First-principles data

When hexagonal ScBC [P6₃/mmc] is calculated with r2SCAN+D3(BJ)-ATM, the cell volume per atom is 9 Å^3/atom.